Computed values

trigonal Co3 Fe2 Ge1 (P-3m1) by r²SCAN + SOC => orbital contribution to the Fe magnetic moment with spins oriented along the c axis 0.048 μ_B, Fe orbital magnetic moment (spin quantization axis along a) 0.049 μ_B
hexagonal Au1 Ce1 In1 (P-62m) by r²SCAN => EFG asymmetry parameter η at the In site 0.03
monoclinic Pt1 Ru1 V2 (C2/m) by r²SCAN => EFG asymmetry parameter η at the Ru site 0.33
hexagonal lanthana, Ir dopant on a La site by r²SCAN with HSE06 band edges => zero-phonon line (ZPL) for hole capture at q = -1 2.75 eV, reorganization energy for hole capture by the q = -1 defect 0.90 eV, average vibrational quantum for hole capture by a center of charge -1 60 meV, peak emission energy Eem for hole capture at charge -1 (if radiative) 1.86 eV, spectral width of the emission at room temperature (h⁺ capture, initial q = -1) 0.60 eV
monoclinic C11H8HgI3N3O (C2/m) by r²SCAN+rVV10 => electric field gradient (EFG) Vzz at mercury nuclei -38.3 ×10²¹ V/m², EFG asymmetry parameter η at the Hg site 0.85, absolute value of the nuclear quadrupole coupling constant of mercury 358 MHz, highest pure quadrupole resonance frequency of mercury 199 MHz, EFG asymmetry parameter η at the O site 0.06
Hf2MoIr (P4/mmm) by r²SCAN => electric field gradient (EFG) Vzz at iridium nuclei 29.6 ×10²¹ V/m², EFG asymmetry parameter η at the Ir site 0.00, absolute value of the nuclear quadrupole coupling constant of iridium 584 MHz, highest pure quadrupole resonance frequency of iridium 292 MHz
orthorhombic Au4 Si1 Sr1 (Cmcm) by r²SCAN => electric field gradient (EFG) Vzz at silicon nuclei 0.41 ×10²¹ V/m², EFG asymmetry parameter η at the Si site 0.67
rhombohedral Au3 F12 Y1 (R-3c) by r²SCAN => electric field gradient (EFG) Vzz at gold nuclei -20.7 ×10²¹ V/m², EFG asymmetry parameter η at the Au site 0.14, absolute value of the nuclear quadrupole coupling constant of gold 274 MHz, highest pure quadrupole resonance frequency of gold 137 MHz
tetragonal Ir1 Nb1 Sr1 (P4/nmm), Mössbauer hyperfine parameters of 193Ir by r²SCAN => quadrupole splitting (QS) at the Ir site -2.11 mm/s, electric field gradient (EFG) Vzz at iridium nuclei -13.7 ×10²¹ V/m², EFG asymmetry parameter η at the Ir site 0.00
SnAs4Te7 (P-3m1), electrons by HSE06 + SOC => Seebeck coefficient S at room temperature and doping concentration 1e+21 cm⁻³ -45 uV/K
triclinic Au2 Ba1 S1 Se3 Sn1 (P1) by r²SCAN+rVV10 => rms atomic displacement of barium per Cartesian direction at 298 K 0.155 angstrom, rms atomic displacement of gold per Cartesian direction at 298 K 0.143 angstrom, rms atomic displacement of tin per Cartesian direction at 298 K 0.124 angstrom, rms atomic displacement of selenium per Cartesian direction at 298 K 0.136 angstrom, rms atomic displacement of sulfur per Cartesian direction at 298 K 0.138 angstrom
rhombohedral Ag1 B9 Ba1 O15 (R3c), at 300 K by r²SCAN => κL along c in a single 100 nm grain 3.5 W/(m K)
hexagonal In1 Lu1 Pt1 (P-62m) by r²SCAN => lowest plasmon excitation energy 12.08 eV, energy width ΔE of the hyperbolic window 0.00 eV
tetragonal K2 O6 Pa1 Pu1 (P4/mmm) by r²SCAN => closest Pu–O contact distance 2.12 angstrom, closest Pa–O contact distance 2.16 angstrom, closest K–O contact distance 2.99 angstrom
rhombohedral Ag6 F8 Mg1 (R-3) by GW (G₀W₀@r²SCAN) => computed energy gap 3.2 eV
Cs4IrO4 (C2/m), 193Ir Mössbauer spectrum by r²SCAN => quadrupole splitting (QS) at the Ir site 8.17 mm/s, electric field gradient (EFG) Vzz at iridium nuclei 53.0 ×10²¹ V/m², EFG asymmetry parameter η at the Ir site 0.00
rhombohedral Bi1 Sc1 Se3 (R3m) by r²SCAN+rVV10 => rms atomic displacement of bismuth per Cartesian direction at 0 K 0.036 angstrom, rms atomic displacement of scandium per Cartesian direction at 0 K 0.048 angstrom, rms atomic displacement of selenium per Cartesian direction at 0 K 0.043 angstrom
monoclinic Au2 Bi8 Rh1 (C2/m) by r²SCAN+rVV10 => electric field gradient (EFG) Vzz at gold nuclei -13.9 ×10²¹ V/m², EFG asymmetry parameter η at the Au site 0.33, absolute value of the nuclear quadrupole coupling constant of gold 184 MHz, highest pure quadrupole resonance frequency of gold 93.6 MHz
amorphous Sb24S28Te26Se22 by r²SCAN => static dielectric constant 21.866
monoclinic nickel cobalt cyclotetraphosphate (NiCoP4O12) (C2/c) by r²SCAN+U shifted to the HSE06 gap => direct-transition absorption onset at α = 10 × 10⁴ cm⁻¹ 6.96 eV
Pd2Si/InAlAs2(001) contact by r²SCAN => interface energy 1.00 J/m²
triclinic barium zinc pyrophosphate (BaZnP2O7) (P-1), Ba self-interstitial by r²SCAN with HSE06 band edges (remark: further charges may be stable) => zero-phonon line (ZPL) for hole capture at q = +1 3.37 eV, reorganization energy for hole capture by the q = +1 defect 0.71 eV, peak emission energy Eem for hole capture at charge +1 (if radiative) 2.66 eV, spectral width of the emission at room temperature (h⁺ capture, initial q = +1) 0.69 eV
Co21B6Sb2 (Fm-3m) by r²SCAN => pressure coefficient of the highest-frequency mode 4.4 cm-1/GPa, Grüneisen parameter of the highest-frequency mode 1.61
tetragonal Au1 Pd1 V3 (I4mm) by r²SCAN => electric field gradient (EFG) Vzz at gold nuclei -12.3 ×10²¹ V/m², EFG asymmetry parameter η at the Au site 0.00
orthorhombic scandium tantalate (ScTaO4) (Pnc2), W dopant on a Ta site, in the growth that favours it most by r²SCAN with HSE06 band edges (remark: further charges may be stable) => formation energy (charge +1, Fermi level at VBM) -3.37 eV, formation energy (charge 0, Fermi level at VBM) 0.47 eV, formation energy (charge -1, Fermi level at VBM) 4.97 eV, formation energy (charge -2, Fermi level at VBM) 9.78 eV, formation energy (charge -3, Fermi level at VBM) 15.68 eV
orthorhombic La1 Sc1 (Cmcm) by r²SCAN => absolute value of the nuclear quadrupole coupling constant of scandium 3.94 MHz, highest pure quadrupole resonance frequency of scandium 0.788 MHz
tetragonal Ba1 Ga1 La1 (P4/nmm) by r²SCAN+rVV10 => ⟨V_Bader⟩(Ba) 43.0 Å3, ⟨V_Bader⟩(La) 28.4 Å3, ⟨V_Bader⟩(Ga) 36.8 Å3
ZrSi2/AlGaAs2(001) contact by r²SCAN with HSE06 band edges (remark: this method failed a lab check: a barrier's change between two contacts on one III–V crystal; this method failed a lab check: a barrier's change between two nitrides or other such compounds on Si or Ge) => Ec − EF at the interface 0.80 eV, EF − Ev at the interface 0.94 eV
hexagonal Zn(0001)/hexagonal CuS(0001) junction by r²SCAN+rVV10 => work of separation 1.05 J/m², closest atomic contact across the interface 2.43 angstrom, contact potential difference -1.40 eV
monoclinic Ba6 N1 Sn2 (P21/c) by r²SCAN => valence band effective density of states Nv at room temperature 5.3e+18 cm^-3
Zn(0001) on ZrO2(110) (polar orthorhombic hafnia structure) by r²SCAN+rVV10 (remark: this method failed a lab check: a work of adhesion's change between two substrates) => equilibrium contact angle 81 deg
rutile tantalum dioxide (P42/mnm) by r²SCAN => visible light transmittance of a 10 nm film 72 %